DFT results

Task: estimate the LC-ωPBE-D3(BJ)/SMD//B3LYP-D4 result for aqueous-phase silicon–nitrogen bond hydrolysis assisted by H₃PO₄ in silicon nitride modeled as the Si(NHSiH₃)(OH)₂-NHSiH₃ cluster (extra explicit waters: 3, etchant: 1 M, mechanism: associative) (remark: this method missed its lab check; in ωB97M-V/SMD it lies below a neighboring minimum, so is no barrier from that side).
Answer: Gibbs free energy of the second transition state (H transfer) relative to the separated reactants at 25 °C 24.4 kJ/mol